Computed values

LDA against the same mixture relaxed again gives ScZrRuCu (P4/nmm, #129) (compare: mixture) a LDA decomposition energy (compound minus competing-phase mixture) of 46 meV per atom.
r2SCAN meta-GGA predicts that the (010) surface of Ta2W2Co2PbSn (Cmcm) has a WF of 4.15 eV.
r²SCAN+rVV10 predicts that GaCl3 (R-3) has a calculated density of 3.21 g/cm³, an energy relative to competing phases of -262 meV per atom and an E_coh per atom of 3.11 eV per atom. When GaCl3 (phase not stated) is measured, the density is 2.5 g/cm³ and the cohesive energy is 2.97 eV per atom (heats of formation).
r2SCAN meta-GGA gives Ta2SbO6F3 (P-3c1) a compression modulus of 39 GPa.
r2SCAN meta-GGA predicts that Ta2B (ditantalum boride) (I4/mcm, #140) has a formation enthalpy of -0.59 eV per atom.
r2SCAN meta-GGA gives the (210) surface of IrPt3Si2 (P-4m2) an E_surf of 2.18 J m-2.
r2SCAN meta-GGA predicts that Heusler Ni2MnSn(1 1 0) surface has an E_surf of 1.34 J m-2.
r²SCAN+rVV10 gives KBa7Bi3Te3(10-10) surface (R3, #146) (remark: may be polar) an E_surf of 0.60 J m-2.